First-principles data

Within DFT-PBEsol, L12 PdAu3 [Pm-3m] is found to have a bulk modulus of 181 GPa. Within PET-OMAD-S (machine-learned potential), RuPtAgTi [F-43m] is found to have a bulk modulus of 204 GPa.